According to SCAN+rVV10, Mg$_{3}$CdTeS$_{3}$ [R3m] has a calculated band gap of 1.97 eV.
At the r2SCAN level, PbZn4Te3Se2 [C2/m] shows a volume of 23.7 Å³/atom.